With DFT (r2SCAN), we obtain for nitrogen substituting for oxygen in amorphous InGaZnO4 generated with a cooling rate of 270 K/ps (at an O site originally bonded to Zn at 1.93 Å, In at 2.06 Å, In at 2.13 Å) (remark: a learned potential made the glass; not checked against measurements, and a related check on crystals missed; a single hole may be bound too weakly; one site in one model; includes a lasting rearrangement of the glass) an effective correlation energy U of 1.14 eV.